Simulation summary

gas-phase reaction Ti2Br8 → 2 TiBr4
functional: ωB97M-V//PBE0-D3(BJ)
remark: not checked against measurements
dissociation enthalpy ΔH_diss at 298 K: 13.1 kJ mol⁻¹